Simulation summary

bare (100)-oriented silicon surface with asymmetric dimers in a primitive (2×2) pattern, surface Si atom (bonded to 3 Si, and to F of the adsorbate; 0.3 Å below the adsorbate-free surface's top heavy atom) beside reacted SiMe3F (split into C3H9Si (on Si) and F (on Si)), θ = 0.85 nm⁻² by HSE06 ΔSCF on r2SCAN+rVV10 geometries (remark: its lab check passed, but had no case like this; other products may be lower) -> Si 2p3/2 BE (vs. E_vac of the adsorbate-free surface, one-point calibration to experiment) 105.32 eV, Si 2p3/2 binding energy shift relative to the substrate peak 1.03 eV